DFT results

| Crystal | System | Functional | Remark | Core-level O 1s binding energy (from the vacuum level of the adsorbate-free surface, calibrated to one measured line) [eV] | Core-level O 1s binding-energy shift (relative to the substrate's own line) [eV] | Initial-state part of the O 1s shift (relative to the substrate's own line) [eV] | Final-state (screening) part of the O 1s shift (relative to the substrate's own line) [eV] |
|---|---|---|---|---|---|---|---|
| HfO2(-111) (monoclinic, hydroxylated, 2.3 terminal OH nm⁻² + 2.3 bridging OH nm⁻²) | surface O atom (bonded to H and Hf, and to Ga of the adsorbate; 0.1 Å above the adsorbate-free surface's top heavy atom) beside the adsorbed product of the step O-H* + GaEt3 → O-GaEt2* + C2H6, surface coverage 0.76 nm⁻² | r2SCAN ΔSCF on r2SCAN+rVV10 geometries | its lab check passed, but had no case like this; the product may have lower forms | 536.78 | 1.58 | 0.57 | 1.01 |